single cobalt adatom on Al(111) whose surface layer is a quarter Pd
functional: transition-state theory on RPBE with r2SCAN+rVV10's prefactor
remark: not checked against measurements; the adatom is metastable, as it's lower once it enters or rearranges the surface; functionals disagree on its spin; the added element's arrangement is assumed
rate constant k_ex(25 °C) per path for exchange with a surface atom: 2500 s⁻¹
rate constant k_ex(100 °C) per path for exchange with a surface atom: 190000 s⁻¹
rate constant k_ex(250 °C) per path for exchange with a surface atom: 2.7e+07 s⁻¹
rate constant k_ex(400 °C) per path for exchange with a surface atom: 4.3e+08 s⁻¹

a single Ni adatom on Au(111)
functional: transition-state theory on r2SCAN+rVV10
remark: this method missed its lab check on barriers; the prefactor is assumed, and may be tenfold off
rate constant k_ex(25 °C) per path for exchange with a surface atom: 8.8 s⁻¹
rate constant k_ex(100 °C) per path for exchange with a surface atom: 1800 s⁻¹
rate constant k_ex(250 °C) per path for exchange with a surface atom: 820000 s⁻¹
rate constant k_ex(400 °C) per path for exchange with a surface atom: 2.4e+07 s⁻¹

Ti monomer on Rh(100)
functional: transition-state theory on PBEsol with r2SCAN+rVV10's prefactor
remark: the same calculation in r2SCAN+rVV10 missed its lab check on barriers; the prefactor is assumed, and may be tenfold off
rate constant k_ex(25 °C) per path for exchange with a surface atom: 2.5e-11 s⁻¹
rate constant k_ex(100 °C) per path for exchange with a surface atom: 1e-06 s⁻¹
rate constant k_ex(250 °C) per path for exchange with a surface atom: 0.19 s⁻¹
rate constant k_ex(400 °C) per path for exchange with a surface atom: 160 s⁻¹

Sn monomer on Mo(100)
functional: transition-state theory on r2SCAN+rVV10 with PBEsol's prefactor
remark: this method missed its lab check on barriers; the slab's magnetism may be an artefact; the prefactor is assumed, and may be tenfold off
rate constant k_ex(25 °C) per path for exchange with a surface atom: 1.2e-15 s⁻¹
rate constant k_ex(100 °C) per path for exchange with a surface atom: 3.7e-10 s⁻¹
rate constant k_ex(250 °C) per path for exchange with a surface atom: 0.00069 s⁻¹
rate constant k_ex(400 °C) per path for exchange with a surface atom: 2.1 s⁻¹

single ruthenium adatom on Cu(111) whose surface layer is a quarter Ag
functional: transition-state theory on r2SCAN+rVV10
remark: not checked against measurements; the added element's arrangement is assumed; the prefactor is assumed, and may be tenfold off
rate constant k_ex(25 °C) per path for exchange with a surface atom: 3e-06 s⁻¹
rate constant k_ex(100 °C) per path for exchange with a surface atom: 0.012 s⁻¹
rate constant k_ex(250 °C) per path for exchange with a surface atom: 160 s⁻¹